Simulation summary

[r2SCAN+rVV10] initially bare anatase TiO2(101), after adsorbing 7.8 HBr per nm², 1.16 nm² cell (remark: a rebuilt layer, which a real surface needn't reach; from a provisional projection): mean ICOHP per H-O bond, added H with 1 O neighbors = -8.99 eV, mean hydrogen–oxygen bond order (ICOBI) for added hydrogen bound to 1 O = 0.72